At the DFT (PBEsol) level, S5 Se1 Sr6 [C2/m] shows a B_0 of 52 GPa.